Computed values

| formula | symmetry | case | theory | remark | result |
|---|---|---|---|---|---|
| bare amorphous InGaZnO4 | - | surface O atom (bonded to Ga, and to Zr of the adsorbate; 0.3 Å above the adsorbate-free surface's top heavy atom) beside reacted ZrCp(NMe2)3 (split into C9H17N2Zr (on O and Zn) and C2H6N (on Ga)), coverage 0.86 per nm² | r²SCAN ΔSCF on r²SCAN+rVV10 geometries | its lab check passed, but had no case like this; one small patch, and a learned potential made the glass; other products may be lower | O 1s XPS binding energy referred to the vacuum level of the surface before adsorption and calibrated to a single measured peak 536.44 eV; E$_B$(O 1s) − E$_B$(substrate O 1s) 0.40 eV; O 1s CLS in the initial-state approximation, relative to the substrate peak 0.32 eV; final-state contribution to the O 1s core-level shift relative to the substrate peak 0.08 eV |
| alpha-quartz SiO$_2$(0001) bearing 9.7 geminal silanol groups per square nanometer | - | F atom (in CF2; bonded to C; one of 2 alike) of reacted CF2 (turned into CHF2O (with OH from the slab, on Si)), adsorbed at a surface density of 0.70 × 10¹⁴ per cm² | r²SCAN on r²SCAN+rVV10 geometries | other products may be lower | Bader atomic charge q(F) in the electronic ground state -0.67 e; QTAIM charge of F in the presence of the core hole, including the hole's charge 0.06 e; Bader electrons gained by the adsorbate upon core-hole creation (overestimates the charge transfer) 0.26; initial-state ΔBE(F 1s) range across like atoms (max − min) 0.13 eV |
| bare TiN(111), ending in Ti | - | - | r²SCAN ΔSCF on r²SCAN+rVV10 geometries | its lab check passed, but had no case like this | N 1s core-electron binding energy (CEBE) in the bulk interior, with respect to E$_F$ and calibrated to a single experimental line 397.22 eV |
| gaseous BCl2(NSi2H6)⁻ | - | doublet, anion of: dichloro(disilylamino)borane | ωB97X-D3(BJ) | the ion is at best metastable | B–Cl distance (center to ligand) 1.868 Å; distance between the boron and nitrogen atoms 1.498 Å; bond angle ∠(Cl–B–Cl) 111 degrees; narrowest Cl–B–N angle 113 degrees; largest ∠Cl–B–N 115 degrees |
| HfSiO$_4$ | I4$_1$/amd | Si$_{\mathrm{Hf}}$, lowest-energy configuration for each charge state | r2SCAN | not checked against measurements | V$_{rel}$ (q = 0) -11.9 Å^3; strain derivative of the formation energy in charge state 0 under tensile biaxial strain in the (001) plane 430 meV/%; minimum ∂E$_{form}$/∂ε over orientations, uniaxial tension along [100] with lateral relaxation, charge state 0 180 meV/%; strain sensitivity of the defect formation energy under [100] uniaxial tensile stress, signed maximum over orientations (q = 0) 228 meV/% |
| one W adatom on free-standing monolayer h-BN with a tetravacancy (one N and its three neighbours removed) with O substituted at all 6 rim sites | - | at the energy maximum along the penetration reaction coordinate | r²SCAN+rVV10 | - | out-of-plane distance from the center plane of the sheet 0.00 Å; q$_{Bader}$(W) 0.28 e; Hirshfeld spin population of W, N↑ − N↓ 3.69 μ_B; total magnetic moment 4 μ_B; shortest W–O interatomic distance 2.57 Å; shortest W–B interatomic distance 2.96 Å |
| clean Ru(0001) surface | - | reaction [C2H3O2]* + HfCl4 → Cl* + [C2H3O2]HfCl3* at a full inhibitor layer of acetic acid (bound by AcOH → C2H3O2* + ½ H2; 7.6 per nm²), less one molecule per cell,, 1.57 nm² surface unit cell | r²SCAN+rVV10 | - | length of the reacting Hf–O bond in the transition-state structure 3.05 Å; length of the reacting Hf–Cl bond in the transition-state structure 2.51 Å; length of the reacting Cl–Ru bond in the transition-state structure 2.58 Å |
| hydroxylated m-HfO$_2$($\bar{1}$11) (2.3 terminal OH and 2.3 μ-OH per nm²) | - | band of the antisymmetric Hf-O stretch of O bonded to two Hf (mixed with the skeletal bend at Hf bonded to seven O; one mode per cell) at the reacting site before the step (O)2HfCl2* + H2O → (O)2HfCl(OH)* + HCl (earlier: HfCl4 binds at O-H and loses Cl as HCl, then the grafted group loses Cl as HCl to another O-H), 1.3 nm² supercell | rev-vdW-DF2 | such values missed their lab check in r2SCAN+rVV10 | ω$_{harm}$ 746 cm-1 |